Simulation summary

alpha-cristobalite SiO$_2$ (101) surface carrying 4.9 × 10¹⁴ single silanols/cm², band of the symmetric N-H stretch of NH2 bonded to Hf (one mode per cell) at the reacting site after the step O-HfBr3* + NH3 → O-HfBr2(NH2)* + HBr (earlier: HfBr4 binds at O-H and loses Br as HBr), 1.6 nm² cell; r2SCAN+rVV10 (remark: the product may have lower forms); mean bond length ⟨r⟩ of the stretching bonds 1.015 Å; Cartesian interatomic force constant along the bond 41.2 eV/Å²